{"formula": "B4Li2O7", "sg": "I41cd, no. 110", "xc": "r2SCAN meta-GGA", "high-frequency dielectric constant": 2.51, "ionic dielectric constant": 3.65, "refraction index": 1.58, "n_max − n_min": 0.053, "sub-bandgap reflectance": 0.051, "electronic dipole polarizability [Å³ per formula unit]": 9.34, "expt.": "refractive index = 1.605 (diomignite, at 589 nm, in the basal plane), size of the birefringence = 0.055 (at 1014 nm)"}